Simulation summary

CoFe(010) surface (space group Cmmm), film 4.0 angstroms in thickness by PBE → average distance from each atom to its closest neighbor 2.387 angstrom, film thickness t from the outermost nuclear positions 2.043 angstrom, closest atom–atom distance 2.325 angstrom
SnGeSiN4 (space group P21/m), (010) surface, 7.9 Å film by r2SCAN → average distance from each atom to its closest neighbor 1.771 angstrom, film thickness t from the outermost nuclear positions 6.781 angstrom, closest atom–atom distance 1.617 angstrom
GaAlN2 (space group P4/mmm), (110) surface, 6.2 Å film by PBEsol → average distance from each atom to its closest neighbor 2.041 angstrom, film thickness t from the outermost nuclear positions 4.277 angstrom, closest atom–atom distance 1.978 angstrom
Nb2W2Mo(100) surface (space group C2/m), film 12.9 angstroms in thickness by LDA → average distance from each atom to its closest neighbor 2.620 angstrom, film thickness t from the outermost nuclear positions 11.29 angstrom, closest atom–atom distance 2.523 angstrom
ordered Ga0.4Al0.6As(11-20) surface (space group Cm), film 8.0 angstroms in thickness by r2SCAN → average distance from each atom to its closest neighbor 2.432 angstrom, film thickness t from the outermost nuclear positions 6.514 angstrom, closest atom–atom distance 2.419 angstrom
MgCd2Te3(010) surface (space group Imm2), film 13.7 angstroms in thickness by PBEsol → average distance from each atom to its closest neighbor 2.773 angstrom, film thickness t from the outermost nuclear positions 11.86 angstrom, closest atom–atom distance 2.757 angstrom
FeCoB2(010) surface (space group Pmc2_1), film 7.8 angstroms in thickness by PBEsol → average distance from each atom to its closest neighbor 1.907 angstrom, film thickness t from the outermost nuclear positions 6.751 angstrom, closest atom–atom distance 1.699 angstrom
FeTi2S2Se2 (space group C2/m), (001) surface, 15.7 Å film by PBEsol (remark: doubtful) → average distance from each atom to its closest neighbor 2.343 angstrom, film thickness t from the outermost nuclear positions 15.23 angstrom, closest atom–atom distance 2.278 angstrom
2H-NbS2, two-dimensional structure, 3 ML by PBE+D3(BJ) → average distance from each atom to its closest neighbor 2.467 angstrom, height difference Δz between the highest and lowest atoms 15.12 angstrom, average spacing between adjacent layers 5.993 angstrom
Mo3Ru3Co(11-20) surface (space group R3m), film 6.7 angstroms in thickness by PBEsol → average distance from each atom to its closest neighbor 2.513 angstrom, film thickness t from the outermost nuclear positions 5.267 angstrom, closest atom–atom distance 2.272 angstrom
NiWO4 (space group P2/c), (001) surface, 4.9 Å film by LDA (remark: doubtful) → average distance from each atom to its closest neighbor 1.798 angstrom, film thickness t from the outermost nuclear positions 4.135 angstrom, closest atom–atom distance 1.745 angstrom
PdPt3 (space group Pm-3m), (111) surface, 9.1 Å film by PBE → average distance from each atom to its closest neighbor 2.780 angstrom, film thickness t from the outermost nuclear positions 7.018 angstrom, closest atom–atom distance 2.772 angstrom
ordered Sn0.5Ge0.5O2(010) surface (space group P2_1/c), film 9.8 angstroms in thickness by PBEsol → average distance from each atom to its closest neighbor 1.889 angstrom, film thickness t from the outermost nuclear positions 9.131 angstrom, closest atom–atom distance 1.784 angstrom
Cd2HgS2Te (space group P3m1), (11-20) surface, 8.6 Å film by r2SCAN → average distance from each atom to its closest neighbor 2.554 angstrom, film thickness t from the outermost nuclear positions 7.711 angstrom, closest atom–atom distance 2.481 angstrom
orthorhombic PtSi(001) surface (space group Pnma), film 5.9 angstroms in thickness by PBEsol → average distance from each atom to its closest neighbor 2.439 angstrom, film thickness t from the outermost nuclear positions 4.884 angstrom, closest atom–atom distance 2.425 angstrom
Ni2P2S3Te3 (space group Cm), two-dimensional structure, 2 ML by rev-vdW-DF2 → average distance from each atom to its closest neighbor 2.244 angstrom, height difference Δz between the highest and lowest atoms 9.609 angstrom, average spacing between adjacent layers 6.358 angstrom